DFT results

| formula | symmetry | functional | theoretical band gap [eV] |
|---|---|---|---|
| trigonal Sn3VS2Se6 | P3m1, no. 156 | r2SCAN-L | 0.00 |